compound; case; theory; remark; result
wurtzite AlN with 4.17% Li and 4.17% Ta on the cation sublattice; stress-free, one quasi-random Al44Li2Ta2N48 cell; r2SCAN; -; longitudinal acoustic velocity along c (open circuit) 9.93 km s⁻¹
TiBr* → Ti* + Br* on the Si-terminated C49-TiSi₂(021) surface (a < c < b); -; rev-vdW-DF2; "this method missed its lab check; the surface itself rearranges"; activation barrier relative to the adsorbed reactant 1.03 eV